{"formula": "cubic titanium(IV) sulfide", "xc": "hybrid DFT (HSE06)", "calculated Eg^dir [eV]": 0.25}
{"formula": "Ho4Zr3O12", "sg": "P-1", "xc": "hybrid DFT (HSE06)", "remark": "4f levels left out", "calculated Eg^dir [eV]": 6.01}
{"formula": "Cu2BeGeS4", "sg": "I-4", "xc": "hybrid DFT (HSE06)", "calculated Eg^dir [eV]": 2.33, "bandgap calculated with spin–orbit coupling (SOC) [eV]": 2.19}
{"formula": "InAl3Sb4", "sg": "P-43m", "xc": "hybrid DFT (HSE06)", "calculated Eg^dir [eV]": 1.51, "bandgap calculated with spin–orbit coupling (SOC) [eV]": 1.27}
{"formula": "HeBa3In2O6", "sg": "I4/mmm", "xc": "hybrid DFT (HSE06)", "calculated Eg^dir [eV]": 4.05, "bandgap calculated with spin–orbit coupling (SOC) [eV]": 3.30}
{"formula": "NaNdO2", "sg": "R-3m", "xc": "hybrid DFT (HSE06)", "remark": "4f levels left out", "calculated Eg^dir [eV]": 5.61}
{"formula": "GaAl2P3", "sg": "P3m1", "xc": "hybrid DFT (HSE06)", "calculated Eg^dir [eV]": 2.99, "bandgap calculated with spin–orbit coupling (SOC) [eV]": 2.21}
{"formula": "BiSc3(BO3)4", "sg": "R32", "xc": "hybrid DFT (HSE06)", "calculated Eg^dir [eV]": 5.38, "bandgap calculated with spin–orbit coupling (SOC) [eV]": 4.18, "density ρ [g/cm^3]": 4.38, "formation energy ΔEcp relative to the most competing phases [meV per atom]": 0}
{"formula": "Sc3IrO7", "sg": "Pm", "xc": "hybrid DFT (HSE06)", "calculated Eg^dir [eV]": 1.84}
{"formula": "NaGdHgF6", "sg": "P3", "xc": "hybrid DFT (HSE06)", "calculated Eg^dir [eV]": 5.58, "bandgap calculated with spin–orbit coupling (SOC) [eV]": 5.18}
{"formula": "PbBi2S4", "sg": "Pnma", "xc": "hybrid DFT (HSE06)", "calculated Eg^dir [eV]": 1.64, "bandgap calculated with spin–orbit coupling (SOC) [eV]": 1.07}
{"formula": "calcium metaniobate (CaNb2O6)", "sg": "Pbcn", "xc": "hybrid DFT (HSE06)", "calculated Eg^dir [eV]": 5.42, "bandgap calculated with spin–orbit coupling (SOC) [eV]": 5.33}
{"formula": "Sr3Ga2O6", "sg": "I4/mmm", "xc": "hybrid DFT (HSE06)", "calculated Eg^dir [eV]": 3.59, "density ρ [g/cm^3]": 5.54, "formation energy ΔEcp relative to the most competing phases [meV per atom]": 40}
{"formula": "jeppeite (potassium hexatitanate)", "xc": "hybrid DFT (HSE06)", "calculated Eg^dir [eV]": 4.57, "observed": "band gap = 3.5 eV (powder)"}
{"formula": "Ni3Mo2O8(TeO3)", "sg": "C2/m", "xc": "r²SCAN+U", "calculated Eg^dir [eV]": 3.00, "bandgap calculated with spin–orbit coupling (SOC) [eV]": 2.95}
{"formula": "half-Heusler ZrCoSb", "xc": "hybrid DFT (HSE06)", "calculated Eg^dir [eV]": 2.53, "bandgap calculated with spin–orbit coupling (SOC) [eV]": 1.55}
{"formula": "chalcopyrite cadmium silicon phosphide", "xc": "hybrid DFT (HSE06)", "calculated Eg^dir [eV]": 1.98, "bandgap calculated with spin–orbit coupling (SOC) [eV]": 1.97, "observed": "smallest direct gap = 2.71 eV (chalcopyrite, 90 K, thermoreflectance), band gap = 2.2 eV (chalcopyrite, 298 K)"}
{"formula": "chalcopyrite cadmium silicon arsenide", "sg": "I-42d", "xc": "hybrid DFT (HSE06)", "calculated Eg^dir [eV]": 1.43, "bandgap calculated with spin–orbit coupling (SOC) [eV]": 1.38, "density ρ [g/cm^3]": 5.03, "formation energy ΔEcp relative to the most competing phases [meV per atom]": -42, "observed": "band gap = 1.6 eV, band gap = 1.55 eV (chalcopyrite, 298 K, direct), density = 5.117 g/cm³ (chalcopyrite, X-ray)"}
{"formula": "SrMn3(PO4)3", "sg": "Imma", "xc": "r²SCAN+U", "calculated Eg^dir [eV]": 0.56}
{"formula": "Al2GeS", "sg": "I-42d", "xc": "hybrid DFT (HSE06)", "calculated Eg^dir [eV]": 2.13, "density ρ [g/cm^3]": 3.00, "formation energy ΔEcp relative to the most competing phases [meV per atom]": 47}
{"formula": "barium tritelluride (BaTe3)", "sg": "P-42_1m", "xc": "r²SCANh", "calculated Eg^dir [eV]": 1.65, "bandgap calculated with spin–orbit coupling (SOC) [eV]": 1.51, "density ρ [g/cm^3]": 5.96, "formation energy ΔEcp relative to the most competing phases [meV per atom]": 7}
{"formula": "PbZn4Ti5O16", "sg": "Cm", "xc": "r²SCANh", "calculated Eg^dir [eV]": 3.05, "bandgap calculated with spin–orbit coupling (SOC) [eV]": 3.03, "density ρ [g/cm^3]": 5.50, "formation energy ΔEcp relative to the most competing phases [meV per atom]": 83}
{"formula": "rocksalt magnesium selenide", "xc": "hybrid DFT (HSE06)", "calculated Eg^dir [eV]": 3.52, "bandgap calculated with spin–orbit coupling (SOC) [eV]": 2.51, "observed": "MgSe (zinc blende, F-43m): band gap = 4.05 eV (300 K); MgSe (zincblende, F-43m): band gap = 4.0 eV"}
{"formula": "calcium lanthanum sulfide (CaLa2S4)", "sg": "I-42d", "xc": "hybrid DFT (HSE06)", "calculated Eg^dir [eV]": 3.09, "bandgap calculated with spin–orbit coupling (SOC) [eV]": 3.03, "observed": "CaLa2S4 (Th3P4 type, I-43d): band gap = 2.7 eV (powder)"}